Computed values

a-InGaZnO4 at a low density of 5.24 g/cm³, Zn atom (bonded to 4 O; 3.45 Å from the defect) at interstitial H (charge -1; as a hydroxyl; nearest metals Zn at 2.5 Å, Ga at 2.5 Å, In at 2.6 Å, In at 2.7 Å and Zn at 3.0 Å) by r²SCAN (remark: not checked against measurements; a learned potential made the glass; metals trap two of the electrons, and in HSE06 such forms are almost never as stable as charge +1; includes a lasting rearrangement of the glass; without the cell's charged background, about 0.2 eV higher per unit of positive charge; with the core hole its sign may differ) => ΔE_B(Zn 1s, initial state) with respect to the pristine-film Zn average 0.19 eV, Zn 1s BE shift (initial state only, same atom, defective minus pristine) 0.50 eV
β-Si3N4(0001) bearing 6.0 NH2 groups and 6.0 NH groups per nm², reaction N-H* + AlMe2(OiPr) → N-AlMe(OiPr)* + CH4 (first ligand exchange), lateral cell area of 1.50 nm² by transition-state theory on HSE06-D3(BJ)//r²SCAN+rVV10 (remark: r2SCAN+rVV10 missed its lab check on barriers) => log10 k (s⁻¹) for barrier crossing from the adsorbed state, 100 °C -5.0, log10 k (s⁻¹) for barrier crossing from the adsorbed state, 200 °C -1.2, log10 k (s⁻¹) for barrier crossing from the adsorbed state, 300 °C 1.3, log10 k (s⁻¹) for barrier crossing from the adsorbed state, 400 °C 3.0